Calculations on GeSn2N4 (space group P2_1/m, monoclinic) with DFT (PBEsol) (remark: doubtful) yield an energy of formation of 0.13 eV per atom.
Calculations on ordered K0.5Li0.5TaO3 (space group R32, rhombohedral) with DFT (PBEsol) yield a volume of 11.9 Å³ per atom.
With hybrid DFT (HSE06), we obtain for Li2TaNbO6 (space group R3) (-2.4% biaxial strain in the (0001) plane) a computed smallest direct gap of 5.110 eV.
With Tersoff (force field), we obtain for ordered Ge0.875Si0.125 (space group P3m1, trigonal) ([11-20] axis strained by -2.25%, remaining dimensions unchanged) (remark: without LO-TO splitting) a top optical phonon of 440 cm⁻¹.
With DFT (PBE), we obtain for In2GaAl3P6 (space group P3m1) (on the lattice of In2GaAl3As6) a mean distance to the nearest neighbour of 2.507 Å and a mean distance from the P site to its 4 nearest neighbours of 2.549 Å.
With DFT (PBEsol), we obtain for CaMg4Y (space group P-6m2, hexagonal) a computed band gap of 0.00 eV.
Calculations on SbNb2AsO10 (space group Pm, monoclinic) with PET-OMAD-S (machine-learned potential) yield a volume of 13.2 Å³ per atom.
With DFT (PBEsol), we obtain for ordered Ta0.5Nb0.5N (space group Imm2, orthorhombic) a mean electron mass of 0.46 electron masses.